formula	space group	functional	ΔHf [eV per atom]
Co4Nb2Ta2SiGe3	I-42m	PET-OMat-S (machine-learned potential)	-0.51